According to ωB97X-D3(BJ), gaseous IF6⁺ (singlet, cation of: iodine hexafluoride) has a vibrational zero-point energy of 0.455 eV, a lowest harmonic vibrational wavenumber of 215 cm⁻¹ and a highest harmonic frequency of 813 cm⁻¹. According to ωB97X-D3(BJ), gaseous GaF3(CO) (name: carbonyltrifluorogallium) has a vibrational zero-point energy of 0.366 eV, a lowest harmonic vibrational wavenumber of 56 cm⁻¹ and a highest harmonic frequency of 2334 cm⁻¹. According to ωB97X-D3(BJ), gaseous GeMeCl2 (name: dichloro(methyl)germanium) has a vibrational zero-point energy of 1.068 eV, a lowest harmonic vibrational wavenumber of 123 cm⁻¹ and a highest harmonic frequency of 3190 cm⁻¹. According to ωB97X-D3(BJ), gaseous Rh(cod) (name: (1,5-cyclooctadiene)rhodium) has a vibrational zero-point energy of 4.968 eV.